First-principles data

Sr5Ga6O14 (P21/c)
functional: DD-r2SCANH with spin-orbit coupling
DD-r²SCANH direct–fundamental gap difference E$_g$,dir − E$_g$: 0.00 eV